r2SCAN meta-GGA gives V₆O₇F₅ in Amm2 (Amm2 order with 43% unlike pairs) a N(E) within ~0.4 eV of EF of 0.325 states/eV per atom, a spin polarisation in the vicinity of the Fermi level of 99.99 % and a maximum atom-resolved spin moment of 1.692 Bohr magnetons.